Calculated properties

We ran HSE06 on Cu on Zr's site in monoclinic ZrO2 (P21/c) (net spin 1 μB at charge 0 and 0 μB at charge -1) (remark: the spin is unsure; a lower electronic state was found; from an extrapolated curve; such values missed their lab check) and found that its relaxation energy (charge 0, from the geometry of charge -1) is 1.24 eV and its Huang Rhys factor (charge 0, from the geometry of charge -1) is 32.